Computed values

Ag<sub>4</sub>Cd<sub>2</sub>SnPbTe<sub>8</sub> in Amm2
functional: DFT-PBEsol
alloy formation enthalpy from the I-42m parent compounds Ag<sub>2</sub>CdSnTe<sub>4</sub> and Ag<sub>2</sub>CdPbTe<sub>4</sub>: 1.165 meV atom⁻¹